Calculations on triclinic Mo<sub>2</sub>Na<sub>8</sub>N<sub>4</sub>S<sub>3</sub>O (space group P1) with r²SCAN (remark: doubtful: the cell and its end members may not have kept one structure) yield a formation energy referenced to the P-1 phases of Na<sub>4</sub>MoN<sub>2</sub>O<sub>2</sub> and Na<sub>4</sub>MoN<sub>2</sub>S<sub>2</sub> of 10.65 meV/atom.